{"compound": "CH₃CH₂OH* → CH₃CH₂O* + H* on Ru(0001)", "method": "rev-vdW-DF2", "remark": "this method missed its lab check", "activation barrier from the adsorbed reactant [eV]": 0.72, "energy of the transition state relative to the gas-phase reactant [eV]": -0.12}